Simulation summary

Calculations on Al₇InN₈ in Cm, #8 with r²SCAN with the gap of HSE06, with independent particles yield a film extinction coefficient at 193 nm of 0.38 and a film RI at 193 nm of 2.65. Calculations on Mn₂Tm in P6₃/mmc, #194 with r²SCAN, with independent particles yield a film extinction coefficient at 193 nm of 1.57, a film RI at 193 nm of 1.34 and an absorber thickness for OD = 3 at λ = 193 nm of 70 nm. With r²SCAN with the gap of HSE06, with independent particles, we obtain for CaAlGeH in P63mc a film extinction coefficient at 193 nm of 2.17 and a film RI at 193 nm of 1.24. Calculations on inverse spinel nickel ferrite in Imma, #74 with r²SCAN+U with the gap of HSE06, with independent particles yield a film extinction coefficient at 193 nm of 1.33 and a film RI at 193 nm of 1.94. With r²SCAN+rVV10, with independent particles, we obtain for Ba₃BiSn₄ in Cmc2₁, #36 a film extinction coefficient at 193 nm of 1.89, a film RI at 193 nm of 0.87 and an absorber thickness for OD = 3 at λ = 193 nm of 60 nm. With r²SCAN, with independent particles, we obtain for C₃Cr₂Ho₂ in C2/m, #12 a film extinction coefficient at 193 nm of 1.79, a film RI at 193 nm of 1.81 and an absorber thickness for OD = 3 at λ = 193 nm of 60 nm. With r²SCAN, with independent particles, we obtain for BaBiRh in Pnma, #62 a film extinction coefficient at 193 nm of 2.03, a film RI at 193 nm of 1.50 and an absorber thickness for OD = 3 at λ = 193 nm of 54 nm. Calculations on N₄Ti₃W in Pm-3m, #221 with r²SCAN, with independent particles yield a film extinction coefficient at 193 nm of 1.73 and a film RI at 193 nm of 2.43.